When the second transition state in the aqueous cleavage of the Hf-O bond of Hf(OH)3-OTi(OH)3 (a cluster model of doped or mixed HfO2) by F⁻ (3 further explicit waters, etchant at 1 mol/L, a path on which the metal first binds the new group; at this point: Hf-O breaks) is calculated with ωB97M-V/SMD//B3LYP-D4, the Wiberg bond index (WBI) for the Hf-O bond to the departing group is 0.13, the net atomic charge of the hafnium centre from intrinsic atomic orbitals is 1.75 e and the IAO partial charge of the leaving oxygen atom is -0.80 e.